First-principles data

Compound	Symmetry	System	Theory	Result
ordered Al₀.₅In₀.₅P	Cm	-	DFT (r2SCAN)	atomic volume 23 Å3/atom
Mg₂Ba₃	P3̄m1	-	DFT (PBEsol)	heat of formation 0.0 eV/atom
GaSr₂O₄	I4/mmm	in the unit cell of Sr₂AlO₄	DFT (r2SCAN)	average nearest-neighbor distance 2.085 Å; ⟨dNN⟩ (Ga site, 6-fold coordination) 1.938 Å
InCdTlI₂Br₄	C2	-	hybrid DFT (HSE06)	highest phonon frequency at q = 0 for the cell used in the calculation 168.6 cm⁻¹; excess enthalpy over a mechanical mixture of P312 TlCdInBr₆ and P312 TlCdInI₆ 0.756 meV per atom